Calculated properties

With r²SCAN+rVV10, we obtain for a single Bi adatom on bare WC(0001), ending in W a nearest W neighbor distance at the minimum-energy binding site of 2.76 angstrom, a zad − z_top(clean) at the lowest-energy site of 2.31 angstrom, a Bader charge at the most stable site of -0.22 e and an absolute Hirshfeld spin moment of the adatom at its most stable site of 0.00 μ_B.